First-principles data

crystal, space group, case, theory, remark, surface energy [J/m^2]
La4Ti3O12 (0001) surface, P31c, -, r²SCAN, -, 0.9
In4O6F (111) surface, P-43m, -, r2SCAN+rVV10, -, 0.3
Te8S (101) surface, C2, -, r²SCAN, -, 0.1
MoZn2 (10-11) surface, P6_3/mmc, -, r²SCAN, -, 2.1
Li3YSb2 (01-12) surface, P-3m1, -, r2SCAN+rVV10, -, 0.7
Hf2Si3 (110) surface, Pmmn, -, r2SCAN+rVV10, -, 1.9
RbK2AgAl4O8 (011) surface, P2_12_12_1, -, r2SCAN+rVV10, -, 1.3
Na2SnGeBr6 (02-21) surface, R3, -, r2SCAN+rVV10, -, 0.2
MgNiMnF6 (100) surface, Pna2_1, -, r2SCAN+U, -, 0.8
Na4UO5, I4/m, (110) surface, r2SCAN+rVV10, -, 0.6
InGeS, R-3m, (0001) surface, r2SCAN+rVV10, -, 0.1
RuB, P-6m2, (11-22) surface, r²SCAN, -, 2.9
MgCu2-type HfMo2 (210) surface, -, -, r²SCAN, -, 3.0
NaMgScSe3, R3m, (11-20) surface, r²SCAN, -, 0.6
AlSb (103) surface, P-42_1m, -, r2SCAN+rVV10, -, 0.7
K2MnV2O7 (101) surface, P4_2/mnm, -, r2SCAN+rVV10, -, 0.6
SnGe7B24 (010) surface, Cm, -, r²SCAN, may be polar, 1.7
Nb2Ni (101) surface, I4/mcm, no spin, r²SCAN, -, 2.6
Tl2SiF6, P63mc, (0001) surface, r2SCAN+rVV10, -, 0.2
Pd2Pt8As3Se5 (001) surface, P1, -, r²SCAN, -, 0.8
Mg2ZnGa4 (110) surface, I4/mmm, -, r²SCAN, -, 0.9
Mg2Zr2(TeO6)(BO3)2 (011) surface, C2, -, r²SCAN, -, 1.4
LiYAlB6 (010) surface, Pmma, -, r²SCAN, -, 1.9
Al3Ge10P3 (100) surface, Pmm2, -, r2SCAN+rVV10, -, 1.4
BeAl3As3Te, Pmn21, (110) surface, r²SCAN, -, 0.6
Cu(CO)(HF)(BF4), P2_1/m, (40-1) surface plane, r2SCAN+U+rVV10, -, 0.2
Re6IrB3 (0001) surface, P6_3mc, -, r²SCAN, -, 3.2
HfNb5 (11-20) surface, P-3m1, -, r2SCAN+rVV10, -, 2.4
Mg2HgSe3 (13-3) surface, Cc, -, r2SCAN+rVV10, -, 0.5
SrSn2Bi2 (01-18) surface, R-3m, -, r²SCAN, -, 0.3
CuAl2-type Ta2Ni (001) surface, -, no spin, r²SCAN, -, 3.0
Cd4SiAs4 (110) surface, P-42_1c, -, r2SCAN+rVV10, -, 0.3